- cubic Y2O3, Ge at the Y position neighboring a H interstitial defect, charge -1, spin 1/2, on the Y site with 6 O at a mean 2.28 Å, about C1 symmetry, nucleus: O with 3 Y at 2.19 to 2.21 Å, 3.01 Å from the atom with the most spin: DD-PBE0 on HSE06 geometries (remark: this charge is never the stable one) isotropic ¹⁷O HFCC -7.70 MHz, electron–nuclear dipolar coupling constant T for ¹⁷O (A∥ = A_iso + 2T) -2.44 MHz, ¹⁷O C_Q -0.68 MHz, atomic spin population (Voronoi partitioning) 0.016 electrons
- monoclinic ZrO2, C at the O position neighboring La at the Zr position, charge 0, spin 1/2, on the O site with 4 Zr at a mean 2.21 Å, about C1 symmetry, nucleus: O with 1 C at 1.39 Å and 3 Zr at 2.23 to 2.45 Å, 1.39 Å from the atom with the most spin: r2SCAN on HSE06 geometries (remark: in a test radical the isotropic part was over 25% off the all-electron value) isotropic ¹⁷O HFCC -35.2 MHz, electron–nuclear dipolar coupling constant T for ¹⁷O (A∥ = A_iso + 2T) -31.8 MHz
- polar orthorhombic HfO2 [Pca2_1, orthorhombic], Sr at the Hf position neighboring Ta at the Hf position, charge 0, spin 1/2, about C1 symmetry, nucleus: O with 1 O at 2.08 Å, 2 Hf at 2.08 Å and 1 Sr at 2.32 Å, with the most spin: DD-PBE0 on HSE06 geometries (remark: this charge is never the stable one; the electron may be partly the host's own) isotropic ¹⁷O HFCC -51.0 MHz, electron–nuclear dipolar coupling constant T for ¹⁷O (A∥ = A_iso + 2T) -95.3 MHz, ¹⁷O C_Q -9.80 MHz, atomic spin population (Voronoi partitioning) 0.587 electrons
- alpha-Al2O3 [R-3c, rhombohedral], Mg at the Al position neighboring Zn at the Al position, charge +1, spin 3/2, about C1 symmetry, nucleus: O with 3 Al at 1.88 to 1.99 Å and 1 Zn at 2.07 Å, 4.72 Å from the atom with the most spin: PBEsol on HSE06 geometries isotropic ¹⁷O HFCC -6.49 MHz, electron–nuclear dipolar coupling constant T for ¹⁷O (A∥ = A_iso + 2T) -11.7 MHz, ¹⁷O C_Q -3.69 MHz, atomic spin population (Voronoi partitioning) 0.222 electrons
- B1 MgO, N at the O position neighboring Ti at the Mg position, charge -1, spin 1, about C2 symmetry, nucleus: O with 5 Mg at 2.02 to 2.14 Å and 1 Ti at 2.20 Å, 2.2 Å from the atom with the most spin, mean of 2 alike: hybrid DFT (HSE06) isotropic ¹⁷O HFCC 0.80 MHz, electron–nuclear dipolar coupling constant T for ¹⁷O (A∥ = A_iso + 2T) 1.36 MHz, ¹⁷O C_Q 0.18 MHz, asymmetry of the EFG tensor 0.81, atomic spin population (Voronoi partitioning) 0.048 electrons, p-orbital spin population in the atom's PAW sphere 0.011 electrons
- zircon-type HfSiO4, Al at the Si position neighboring Y at the Hf position, charge -1, spin 1/2, about Cs symmetry, nucleus: O with 1 Al at 1.79 Å, 1 Hf at 2.26 Å and 1 Y at 2.28 Å, with the most spin: DD-PBE0 on HSE06 geometries isotropic ¹⁷O HFCC -45.0 MHz, electron–nuclear dipolar coupling constant T for ¹⁷O (A∥ = A_iso + 2T) -129 MHz, ¹⁷O C_Q -15.5 MHz, atomic spin population (Voronoi partitioning) 0.875 electrons
- rutile TiO2 [P4_2/mnm, tetragonal], Ir at the Ti position, charge +2, spin 3/2, about D2h symmetry, nucleus: O with 1 Ir at 1.90 Å and 2 Ti at 2.06 Å, 1.9 Å from the atom with the most spin, mean of 4 alike: DD-PBE0 on HSE06 geometries isotropic ¹⁷O HFCC -4.86 MHz, electron–nuclear dipolar coupling constant T for ¹⁷O (A∥ = A_iso + 2T) 7.39 MHz, ¹⁷O C_Q -3.72 MHz, atomic spin population (Voronoi partitioning) 0.261 electrons
- β-Ga2O3 [C2/m], Fe on Ga's site next to Mg on Ga's site, charge -1, spin 5/2, on the Ga site with 6 O at a mean 2.00 Å and the Ga site with 6 O at a mean 2.00 Å, about C1 symmetry, nucleus: O with 2 Ga at 1.83 to 1.84 Å and 1 Fe at 1.98 Å, 1.98 Å from the atom with the most spin: PBEsol on HSE06 geometries isotropic ¹⁷O HFCC -17.1 MHz, electron–nuclear dipolar coupling constant T for ¹⁷O (A∥ = A_iso + 2T) -1.59 MHz, ¹⁷O C_Q 5.57 MHz, atomic spin population (Voronoi partitioning) 0.131 electrons
- HfZrO4 [Pc, monoclinic], Sb at the Hf position, polar orthorhombic phase, Hf and Zr in alternate (001) planes, charge 0, spin 1/2, about C1 symmetry, nucleus: O with 2 Zr at 2.11 to 2.23 Å, 1 Hf at 2.19 Å and 1 Sb at 2.33 Å, 2.33 Å from the atom with the most spin: r2SCAN on HSE06 geometries (remark: this charge is never the stable one; in a test radical the isotropic part was over 25% off the all-electron value) isotropic ¹⁷O HFCC -55.2 MHz, electron–nuclear dipolar coupling constant T for ¹⁷O (A∥ = A_iso + 2T) -14.3 MHz
- α-quartz SiO2 [P3221], interstitial Ir, charge 0, spin 1/2, about C1 symmetry, nucleus: O with 2 Si at 1.61 Å, 3.35 Å from the atom with the most spin: PBEsol on HSE06 geometries isotropic ¹⁷O HFCC -3.62 MHz, electron–nuclear dipolar coupling constant T for ¹⁷O (A∥ = A_iso + 2T) -0.59 MHz, ¹⁷O C_Q -4.96 MHz, atomic spin population (Voronoi partitioning) 0.003 electrons
- alpha-quartz GeO2 [P3121], Y on Ge's site next to a vacancy of O, charge 0, spin 1/2, about C1 symmetry, nucleus: O with 2 Ge at 1.76 to 1.78 Å, 2.57 Å from the atom with the most spin: hybrid DFT (HSE06) (remark: this charge is never the stable one) isotropic ¹⁷O HFCC -103 MHz, electron–nuclear dipolar coupling constant T for ¹⁷O (A∥ = A_iso + 2T) -10.3 MHz, ¹⁷O C_Q -6.88 MHz, asymmetry of the EFG tensor 0.88, atomic spin population (Voronoi partitioning) 0.085 electrons, integrated s spin density inside the atomic PAW sphere 0.012 electrons